Task: estimate the DFT-r2SCAN result for monoclinic tricobalt tetraselenide.
Answer: net magnetic moment μ 0.4 μB per atom

Q: What does DFT-HSE06 give for Rh2Ni3 (10-11) (R-3m) (4.5 Å film) (remark: doubtful)?
A: The net magnetic moment μ is 1.1 μB per atom.

Task: estimate the WC result for HoAuPb (F-43m).
Answer: net magnetic moment μ 1.2 μB per atom

Q: What does LDA+U give for a sheet of UNI (P4/nmm) (2 layers)?
A: The net magnetic moment μ is 0.7 μB per atom.

Q: What does optB86b-vdW give for Cr5Al (Cmmm) (remark: doubtful)?
A: The net magnetic moment μ is 0.4 μB per atom.

Task: estimate the DFT-HSE06 result for the (010) surface of Na3SbCo2O6 (C2/m) (13.6 Å film).
Answer: net magnetic moment μ 0.5 μB per atom

Q: What does DFT-PBEsol give for clinopyroxene manganese metagermanate (001) (5.2 Å film) (remark: not the ground state)?
A: The net magnetic moment μ is 1.0 μB per atom.

Task: estimate the DFT-PBEsol result for the (11-20) surface of CoNi5 (P-6m2) (7.3 Å film).
Answer: net magnetic moment μ 0.9 μB per atom

Q: What does HISS give for Gd2Ni8SiGe (Immm)?
A: The net magnetic moment μ is 1.5 μB per atom.

Task: estimate the DFT-PBEsol result for face-centered cubic nickel (111) (6.0 Å film).
Answer: net magnetic moment μ 0.6 μB per atom

Task: estimate the DFT (LDA) result for Mn4GaC2As (P-6m2).
Answer: net magnetic moment μ 0.8 μB per atom

Q: What does DFT-PBEsol give for a (110) film of MgMnRhPt (about 9 Å thick, with Zn for the outermost Mg)?
A: The net magnetic moment μ is 1.1 μB per atom.

Task: estimate the DFT-PBEsol result for Fr3FeF6 (Fm-3m).
Answer: net magnetic moment μ 0.5 μB per atom

Q: What does DFT (LDA) give for Sc2MnRh3 (100) (Cmmm) (8.7 Å film)?
A: The net magnetic moment μ is 0.7 μB per atom.

Q: What does HSE03 give for CaFeO2Cl (100) (C2/m) (4.7 Å film) (remark: not the ground state; doubtful: the run may have ended in a false, metastable or unconverged electronic or spin state)?
A: The net magnetic moment μ is 0.8 μB per atom.

Q: What does DFT-HSE06 give for orthorhombic gadolinium trifluoride (010) (7.0 Å film)?
A: The net magnetic moment μ is 1.8 μB per atom.

Q: What does DFT-PBEsol give for CuCo2As2O8 (P-1)?
A: The net magnetic moment μ is 0.5 μB per atom.

Task: estimate the SOGGA result for HfZr5FeNi (Fmm2).
Answer: net magnetic moment μ 0.0 μB per atom

Q: What does r2SCAN+D3(BJ) give for NbVSe4 (C2/m)?
A: The net magnetic moment μ is 0.3 μB per atom.

Q: What does SOGGA give for the (001) surface of Rh4Co (C2/m) (11.2 Å film)?
A: The net magnetic moment μ is 0.5 μB per atom.

Q: What does DFT-r2SCAN give for Ti5RuFe4 (110) (P4/mmm) (6.3 Å film) (remark: doubtful)?
A: The net magnetic moment μ is 0.4 μB per atom.

Task: estimate the TM result for Fe5Co3 (Im-3m).
Answer: net magnetic moment μ 2.3 μB per atom

Q: What does DFT-r2SCAN give for Ti2CrCN2 (001) (Immm) (13.3 Å film)?
A: The net magnetic moment μ is 0.4 μB per atom.

Q: What does vdW-DF-C09 give for Cs2NiBr5 (100) (I4mm) (11.3 Å film)?
A: The net magnetic moment μ is 0.1 μB per atom.